Compound  System  Theory  Remark  Shortest Ir-Ir bond distance [angstrom]  Longest Ir-Ir bond distance [angstrom]  Length of the Ir-O bond to the adsorbed species [angstrom]
bare Ir(111) slab  surface Ir atom (bonded to 9 Ir, and to O of the adsorbate; 0.1 Å above the adsorbate-free surface's top heavy atom; one of 2 alike) beside the adsorbed product of the step H2O → OH* + H* (H2O dissociates at a bond to H), adsorbate coverage of 0.98 per nm²  r2SCAN+rVV10  the product may have lower forms  2.68  2.78  2.14